compound  system  method  remark  result
isolated neutral O–Cr atom pair  spin-polarized (unrestricted), lowest state found  scalar-relativistic r2SCAN  -  N_α − N_β at R = 0.9 Å 2; N_α − N_β at R = 1 Å 2; N_α − N_β at R = 1.1 Å 2; N_α − N_β at R = 1.2 Å 4; N_α − N_β at R = 1.3 Å 4; N_α − N_β at R = 1.4 Å 4
step in which adsorbed AlCl3 and adsorbed NiCl2 react to give adsorbed AlCl4 and adsorbed NiCl on Al/Ni-terminated NiAl(110)  -  harmonic transition-state theory on RPBE//rev-vdW-DF2  only an estimate, as no saddle converged; further bonds break past the saddle  common logarithm of the rate constant of the forward reaction in s⁻¹ per site, at 200 °C and unit coverages 4.1; common logarithm of the rate constant of the forward reaction in s⁻¹ per site, at 300 °C and unit coverages 5.4; common logarithm of the rate constant of the forward reaction in s⁻¹ per site, at 400 °C and unit coverages 6.3; log10 of the reverse rate coefficient in s⁻¹ per surface site at 300 °C, for unit coverages of the reacting species 9.0
the reaction Cu(cyclo[CCHCHCHCH])* → Cu* + cyclo[CCHCHCHCH]* on Al-terminated θ-CuAl2(001)  -  r2SCAN+rVV10//rev-vdW-DF2  the same calculation in rev-vdW-DF2 missed its lab check; the saddle has no imaginary mode on a rigid slab; the surface itself rearranges  activation energy (E_a) relative to the adsorbed reactant state 0.08 eV
the gas-phase dissociative ionization e⁻ + Cu(acac) → Cu⁺ + acac + 2 e⁻  acac: acetylacetonato  ωB97M-V//ωB97X-D3(BJ)  not checked against measurements  E_th (thermochemical, 0 K) 11.11 eV
N2H4* + O* -> NH2NH* + OH* on Mo (321)  -  harmonic transition-state theory on r2SCAN+rVV10//rev-vdW-DF2  the same calculation in rev-vdW-DF2 missed its lab check on barriers; the barrier may be too low, as DFT didn't follow the whole path  common logarithm of the rate constant of the forward reaction in s⁻¹ per site, at 200 °C and unit coverages 8.1; common logarithm of the rate constant of the forward reaction in s⁻¹ per site, at 300 °C and unit coverages 8.8; common logarithm of the rate constant of the forward reaction in s⁻¹ per site, at 400 °C and unit coverages 9.3; log10 of the reverse rate coefficient in s⁻¹ per surface site at 300 °C, for unit coverages of the reacting species 5.3
SiO2 (amorphous, Si-CH3 coverage 4.1 nm⁻²)  C atom (in a molecule with no bond to the surface; bonded to 3 H and N; one of 4 alike) of intact adsorbed Zr(NEtMe)4, surface coverage 0.69 nm⁻²  r2SCAN ΔSCF on r2SCAN+rVV10 geometries  its lab check passed, but had no case like this; one small patch, and a learned potential made the glass  binding energy E_b of the carbon 1s level with respect to the vacuum level of the surface without adsorbates (calibrated to one measured line) 290.06 eV
Al(CH3)2(ads) → Al(CH3)(ads) + CH3(ads) on mixed-terminated (Al/Rh) RhAl(110)  -  harmonic transition-state theory on r2SCAN+rVV10//rev-vdW-DF2  the same calculation in rev-vdW-DF2 missed its lab check on barriers  lg(k_fwd/s⁻¹) at 200 °C 9.8; lg(k_fwd/s⁻¹) at 300 °C 10.4; lg(k_fwd/s⁻¹) at 400 °C 10.7; log10 of the reverse rate coefficient in s⁻¹ per surface site at 300 °C, for unit coverages of the reacting species 7.1
lone magnesium atom on a free-standing one-layer 1T-HfSe2 membrane with one missing Se atom in the top face  -  RPBE on r2SCAN+rVV10 geometries  not checked against measurements; may not be converged  out-of-plane diffusion barrier across the sheet from the top side, from the landing site 2.40 eV; penetration barrier from below, relative to the landing site 1.59 eV